DFT results

Within r2SCAN meta-GGA, Ca3ZnO4 (Cmmm) is found to have an electron effective mass of 0.38 m_0.

Ti2SeS3 (R-3m) was studied in r2SCAN+rVV10, where its Ti 3d partial density of states at the Fermi level per eV per Ti atom equals 0.11, its Se 4p partial density of states at the Fermi level per eV per Se atom equals 0.071 and its S 3p partial density of states at the Fermi level per eV per S atom equals 0.035.